When hydrolysis of the Si–N bond in the silicon nitride cluster model Si(OH)₃-NH₂ by water in aqueous solution (2 further explicit waters, in pure water, associative path) is calculated with LC-ωPBE-D3(BJ)/SMD//B3LYP-D4 (remark: this method missed its lab check; ωB97M-V's Si-N barriers are far below those from measured etch rates), the overall free-energy barrier ΔG‡ (25 °C, largest climb from the reactants or any earlier minimum) is 54.8 kJ mol⁻¹ and the log10 of the Eyring rate constant per bond (s⁻¹) in pure water at 25 °C is 3.2. When an In atom (bonded to 5 O at 2.05 to 2.30 Å) in amorphous InGaZnO4 (cooled at 3 K/ps) (defect-free, quenched sample 8) is calculated with HSE06 on r2SCAN geometries (remark: such values missed their lab check, which had only other elements; a learned potential made the glass; the sign means little, as η is near 1), the C_Q(¹¹⁵In) is -320 MHz. When the aqueous cleavage of the Sn-O bond of Sn(OH)3-OSn(OH)3 (a cluster model of SnO2) by oxalic acid (3 further explicit waters, etchant at 1 mol/L, an alternative to the lowest path found, a path on which the metal first binds the new group) is calculated with PBE0-D3(BJ)/SMD//B3LYP-D4 (remark: this method missed its lab check; rough, as a constrained structure stands in for a saddle; the metal has fewer neighbors than in many solids, so may react far more easily than its film; the metal may hold too few waters; ωB97M-V's barriers on metals are below measured ones; forms with a further bridge, which can be much lower, were left out), the overall free-energy barrier ΔG‡ (25 °C, largest climb from the reactants or any earlier minimum) is 53.4 kJ mol⁻¹. We ran optB88-vdW//rev-vdW-DF2 on the SiHCl₃ adsorbate on the Si termination of HfSi(210) (axis convention b < c < a) (remark: the same calculation in rev-vdW-DF2 missed its lab check on binding energies; some starts fell apart, so it may be short-lived) and found that its harmonic free energy of adsorption at 10 Pa and 200 °C is -0.44 eV, its harmonic free energy of adsorption at 10 Pa and 300 °C is -0.19 eV and its harmonic free energy of adsorption at 10 Pa and 400 °C is 0.06 eV. When the etch step (*O)3SiH + HF(g) + NH3(g) → (*O)2SiHF + *OH + NH3(g) (HF breaking the Si-O back bond, with NH3 as the proton's relay) on α-cristobalite SiO2(101) with 4.9 Si-H per nm² (1.63 nm² cell) is calculated with HSE06-D3(BJ)//r2SCAN+rVV10 with a CCSD(T) cluster correction (remark: r2SCAN+rVV10 missed its lab check on barriers; a better way to the gas may need less; a higher saddle may lie on the way; the saddle covers only a later part of the step), the overall reaction barrier, taken as the greatest climb from any state to a later one on the energy profile including desorption is 0.95 eV. We ran one-shot HSE06 on r2SCAN+rVV10 orbitals and geometries on a freestanding HfO₂ membrane with (110) faces and 6 cation layers, derived from the tetragonal P42/nmc polymorph (indexed on a 3.6 × 3.6 × 5.2 Å cell, with 2 HF taken up on each face per 26 Å² cell) (remark: this method missed its lab check; it may have no barrier to the lower form; sensitive to the arrangement of H; only metastable; the k-mesh can miss a band edge) and found that its ionization energy from the bulk VBM averaged over both surfaces is 8.19 eV. When the gas-phase reaction Al(CH3CH(CH2)CH3)2(CH3O) → Al(CH3CH(CH2)CH3)2 + CH3O is calculated with r2SCAN-D4//PBE0-D3(BJ) (remark: not checked against measurements), the enthalpy of reaction at 298 K is 456.3 kJ mol⁻¹. We ran DFT-HSE06 on Al(N) in wurtzite AlN (space group P6₃mc) (charge -1, spin 1/2, about Cs symmetry, nucleus: Al with 3 N at 1.89 to 1.90 Å and 1 Al at 2.25 Å, 2.25 Å from the atom with the most spin) (remark: the isotropic part lacks core polarization) and found that its ²⁷Al isotropic hyperfine coupling constant is -25.8 MHz and its axial part b of the aluminum-27 hyperfine interaction (A∥ = A_iso + 2b) is -1.04 MHz. We ran r2SCAN with HSE06 band edges on As(Ca) in cubic CaF₂ (remark: an unsure finite-size correction; a charge may not be stable; the host's gap may be too narrow) and found that its (2-/3-) level relative to the valence band maximum is 7.39 eV and its (2-/3-) level's depth below the conduction band minimum is 2.06 eV. When scission of surface-bound SiH₃SiH₂ into surface-bound SiH₃ and SiH₂ on Mo(321) is calculated with harmonic transition-state theory on optB88-vdW//rev-vdW-DF2 (remark: the same calculation in rev-vdW-DF2 missed its lab check on barriers; an adsorbate has partly split; the barrier may be far too high, as the path may not begin at the reactant's lowest pose), the log₁₀ of the forward rate constant k_f (s⁻¹) at 200 °C is 6.2, the log₁₀ of the forward rate constant k_f (s⁻¹) at 300 °C is 7.3 and the log₁₀ of the forward rate constant k_f (s⁻¹) at 400 °C is 8.1. When Sn on Si's site in beta-Si3N4 (space group P63/m) (net spin 0 μB at charge 0 and 1 μB at charge -1) is calculated with HISS (remark: one charge is never the lowest (negative U); such values missed their lab check), the emission linewidth at 0 K for hole capture by the -1 charge state is 0.61 eV. When CC(CF₃)O_ads on ruthenium (0001) is calculated with RPBE//rev-vdW-DF2 (remark: the same calculation in rev-vdW-DF2 missed its lab check), the energy of formation from CH₄(g), H₂O(g), HF(g) and H₂(g) is 6.43 eV. We ran LAK ΔSCF on r2SCAN geometries on an O atom (neighbours Zn at 1.91 Å (which has 3 O), Zn at 2.01 Å (3 O), In at 2.18 Å (5 O), In at 2.26 Å (5 O); 2.08 Å from the defect) at an O vacancy holding one H (charge -1; as H on metal; the missing O was bonded to 1 In and 3 Zn; nearest metals Zn at 1.8 Å, Zn at 2.2 Å, In at 2.3 Å, Zn at 2.5 Å and Zn at 3.1 Å) in In-Zn-O in the amorphous phase (In:Zn at. ratio 1:5) (remark: not checked against measurements; a learned potential made the glass; it may ionize in a larger cell; metals trap two of the electrons, and in HSE06 such forms are almost never as stable as charge +1; without the cell's charged background, about 0.2 eV higher per unit of positive charge) and found that its O 1s core-level binding energy shift relative to the O average in the defect-free film is -0.23 eV. When C(Ta) in B-Ta₂O₅ is calculated with G0W0@r2SCAN + r2SCAN relaxation energies (remark: the host's gap is unsure; the carriers probably lie mostly on the host's atoms; not converged with the cell's size; not checked against measurements), the (3+/2+) level relative to the valence band maximum is 1.46 eV. We ran ωB97M-V//ωB97X-D3(BJ) on the gas-phase dissociative ionization e⁻ + MoO2Et → MoO2⁺ + C2H5 + 2 e⁻ (remark: not checked against measurements) and found that its thermodynamic energy threshold E_thr at 0 K is 11.73 eV. When slip by 1/2[1-11] on (110) in MoSi2 (space group I4/mmm) (between atomic planes 2.28 Å apart, under 2% compressive biaxial strain in the plane) is calculated with LDA on r2SCAN geometries (remark: not checked against measurements), the unstable stacking-fault energy, relaxed only along the normal is 2520 mJ/m².